First-principles data

| Crystal | System | Functional | Remark | Initial-state O 1s core-level binding energy shift relative to the O average in the defect-free film [eV] | Initial-state contribution to the O 1s binding energy shift, referenced to the same atom with no defect present [eV] |
|---|---|---|---|---|---|
| InGaZnO4 in a low-density amorphous state at 5.24 g/cm³ | O atom (bonded to 1 In, 1 Ga and 1 Zn; 3.39 Å from the defect) at an O vacancy (charge 0; the missing O was bonded to 1 In and 2 Zn; nearest metals Zn at 1.6 Å, In at 1.8 Å, Zn at 2.1 Å, Zn at 3.8 Å and In at 4.0 Å) | r2SCAN | not checked against measurements; a learned potential made the glass; with the core hole its sign may differ | -0.59 | -0.35 |